First-principles data

formula	symmetry	theory	linear specific heat coefficient at the r2SCAN level [mJ/(mol K²)]
As2OsRh	Pmn21, #31	r²SCAN with the coupling to phonons	3.93